Calculated properties

HSE06 run on alpha-aluminum oxide, O_i-Y_Al complex, charge +1, spin 1/2, about C1 symmetry, nucleus: O with 4 Al at 1.86 to 2.03 Å, 2.33 Å from the atom with the most spin finished: ¹⁷O Fermi contact term = -22.0 MHz, ¹⁷O anisotropic hfi parameter (A∥ − a)/2 = -17.7 MHz, ¹⁷O CQ = 1.74 MHz, nuclear quadrupole coupling asymmetry η = 0.47, Voronoi atomic spin population ρ = 0.100 electrons, net s-electron spin within the atom's projector augmented-wave sphere = 0.003 electrons
DD-PBE0 on HSE06 geometries run on monoclinic hafnia, Lu_Hf-Al_Hf complex, charge -1, spin 1/2, about C1 symmetry, nucleus: O with 3 Hf at 2.10 to 2.15 Å and 1 O at 2.18 Å, 2.18 Å from the atom with the most spin (remark: this charge is never the stable one) finished: ¹⁷O Fermi contact term = -67.4 MHz, ¹⁷O anisotropic hfi parameter (A∥ − a)/2 = -67.5 MHz, ¹⁷O CQ = -5.73 MHz, Voronoi atomic spin population ρ = 0.408 electrons